First-principles data

According to DD-PBE0 on HSE06 geometries, Sb on Ge's site next to a vacancy of Ge in rutile GeO2 [P42/mnm] (charge -2, spin 1/2, about C1 symmetry, nucleus: Ge with 6 O at 1.74 to 1.96 Å, 1.91 Å from the atom with the most spin) has an e²qQ/h of ⁷³Ge of 37.2 MHz and a N↑ − N↓ in the atom's Voronoi cell of -0.007 electrons.